DFT results

ScZrCu2 intermetallic (P4/mmm), (110) surface, 6.8 Å film
functional: DFT-r2SCAN
remark: doubtful: it includes the strain energy of another functional's geometry
surface energy γ: 1.5 J/m²

zirconium titanium oxide ZrTiO4 (I-4m2), (100) surface, 5.8 Å film
functional: SevenNet-0 (machine-learned potential)
surface energy γ: 0.6 J/m²

orthorhombic FeTe2 (010) surface, 9.4 Å film
functional: DFT-PBE
remark: doubtful
surface energy γ: 0.8 J/m²

Si5C2Ge3 (I-4m2), (100) surface, 5.4 Å film
functional: MACE-MPA-0 (machine-learned potential)
surface energy γ: 1.0 J/m²

PtNiGeSi (100) surface (P21), 9.7 Å film
functional: DFT-PBEsol
remark: doubtful: it includes the strain energy of another functional's geometry
surface energy γ: 0.9 J/m²

scandium indium aluminum nitride Sc2InAlN4 (R-3m), (11-20) surface, 7.9 Å film
functional: DFT-PBEsol
surface energy γ: 2.4 J/m²

ScTaO4 (P-1), (010) surface, 15.3 Å film
functional: DFT-r2SCAN
surface energy γ: 2.1 J/m²

Si3C (11-20) surface (P3m1), 5.1 Å film
functional: r²SCAN+D4
remark: doubtful: it includes the strain energy of another functional's geometry
surface energy γ: 1.2 J/m²

WMo5 intermetallic (P2/m), (100) surface, 8.1 Å film
functional: PET-OMat-S (machine-learned potential)
surface energy γ: 3.1 J/m²

Mo (Im-3m), (001) surface, 11.1 Å film
functional: MACE-MPA-0 (machine-learned potential)
surface energy γ: 3.2 J/m²
measured: Mo (bcc, Im-3m): mean surface energy = 2.2 J/m²

MgAl4 intermetallic (R-3m), (10-11) surface, 7.6 Å film
functional: MEAM (force field)
surface energy γ: 0.8 J/m²

fcc Cu (111) surface, 22.7 Å film
functional: PBE+D3
remark: doubtful: it includes the strain energy of another functional's geometry
surface energy γ: 2.2 J/m²
measured: Cu (Fm-3m): mean surface energy = 1.6 J/m² (solid just below melting point, approximate)

W2Mo intermetallic (I4/mmm), (001) surface, 9.4 Å film
functional: EAM (force field)
surface energy γ: 3.2 J/m²

Cu3Pt intermetallic (Pm-3m), (111) surface, 8.6 Å film
functional: RPBE
remark: doubtful: it includes the strain energy of another functional's geometry
surface energy γ: 1.2 J/m²

magnesium zinc selenide MgZnSe2 (R3m), (11-20) surface, 8.1 Å film
functional: DFT-r2SCAN
remark: doubtful: it includes the strain energy of another functional's geometry
surface energy γ: 0.5 J/m²

BaCdSbF (P4/nmm), (100) surface, 9.3 Å film
functional: r²SCAN+D3(BJ)
remark: doubtful: it includes the strain energy of another functional's geometry
surface energy γ: 0.7 J/m²

ScSnSe2I (100) surface (I-4m2), 6.8 Å film
functional: BLYP
remark: doubtful: it includes the strain energy of another functional's geometry
surface energy γ: 0.2 J/m²

YSc2In2N5 (Immm), (010) surface, 4.7 Å film
functional: DFT-PBEsol
surface energy γ: 1.0 J/m²

zinc-blende NbN (110) surface, 11.8 Å film
functional: DFT-PBE
surface energy γ: 0.6 J/m²

magnesium mercury sulfide MgHg2S3 (P3m1), (11-20) surface, 4.1 Å film
functional: PET-OMat-S (machine-learned potential)
surface energy γ: 0.2 J/m²

bcc Fe (111) surface, 4.0 Å film
functional: DFT-PBEsol
surface energy γ: 3.1 J/m²
measured: Fe (Im-3m): mean surface energy = 2.1 J/m² (generally measured just below the melting point)

chalcopyrite ZnSiP2 (110) surface, 13.4 Å film
functional: PW91
remark: doubtful: it includes the strain energy of another functional's geometry
surface energy γ: 0.8 J/m²

Si3CGe2 (I-4m2), (100) surface, 3.6 Å film
functional: rev-vdW-DF2
remark: doubtful: it includes the strain energy of another functional's geometry
surface energy γ: 0.9 J/m²

indium aluminum nitride InAlN2 (P3m1), (11-20) surface, 9.9 Å film
functional: DFT-PBEsol
surface energy γ: 1.5 J/m²